First-principles data

formula; method; bulk elastic modulus [GPa]; experimental value
face-centered cubic Sc; PET-OMat-S (machine-learned potential); 49; Sc (hexagonal, P63/mmc): bulk modulus = 56.6 GPa